Simulation summary

[a mean-field microkinetic model on rev-vdW-DF2 (worse than guessing on published processes)] thermal ALD, film: NiSi, starting surface: NiSi(111), mixed Ni/Si termination, pulse sequence: Ni(CH2CHCH2)2, SiH3Cl, doses: 10 Pa for 2 s then 100 Pa for 10 s, with 5 s purges (remark: this model missed its lab check; growth from the precursor alone may be false; the model has no sink for the precursor's carbon, so any that stays limits growth; unlimited, CVD-like growth from an endless supply of gas, off the film's composition, with solid C favoured; the precursor alone deposits more if its residues can form a compound; not yet steady): net Ni growth per cycle (300 °C) = 0.19 atoms/nm², net Si growth per cycle (300 °C) = 0.010 atoms/nm²
[a mean-field microkinetic model on r2SCAN+rVV10//rev-vdW-DF2 (worse than guessing on published processes)] Ni(CO)4/SiH4/H2 thermal ALD of NiSi2 (dosed in that order) on Si-terminated NiSi2(111), doses: 10 Pa for 2 s then 100 Pa for 10 s then 100 Pa for 10 s, with 5 s purges (remark: this model missed its lab check; growth from the precursor alone may be false; the model has no sink for the precursor's carbon, so any that stays limits growth; saturation is unsure, as dense layers rebuild the surface; self-limited growth, off the film's composition): net Ni growth per cycle (300 °C) = 3.5 atoms/nm², net Si growth per cycle (300 °C) = 3.4 atoms/nm²
[a mean-field microkinetic model on RPBE//rev-vdW-DF2 (worse than guessing on published processes)] thermal ALD of Ni2Si on Ni-terminated δ-Ni2Si(100) (axes b < a < c) from Ni(CH2CHCH2)Cp, then Si3H8, doses: 10 Pa for 2 s then 100 Pa for 10 s, with 5 s purges (remark: this model missed its lab check; growth from the precursor alone may be false; the precursor already loosens a ligand as it lands; the model has no sink for the precursor's carbon, so any that stays limits growth; saturation is unsure, as dense layers rebuild the surface; no growth of Ni2Si, with solid C favoured; that may be false, as this functional puts deposition too far uphill): net Ni growth per cycle (100 °C) = 0.013 atoms/nm², net Si growth per cycle (100 °C) = 0.026 atoms/nm², net Ni growth per cycle (200 °C) = 0.00 atoms/nm², net Si growth per cycle (200 °C) = 0.00 atoms/nm², net Ni growth per cycle (300 °C) = 0.00 atoms/nm², net Si growth per cycle (300 °C) = 0.00 atoms/nm²